First-principles data

Compound; Case; Method; Work function [eV]; Shortest interfacial bond length to substrate S [Å]; net atomic charge from Bader analysis, per first-layer atom [e]; Absolute value of the Hirshfeld-projected spin moment per atom, top layer [μB]; d-band center (ε_d) of the topmost layer relative to E_F [eV]
pseudomorphic Au on 1L-MoS2; 3 ML; r²SCAN+rVV10; 4.84; 2.42; 0.03; 0.00; -3.44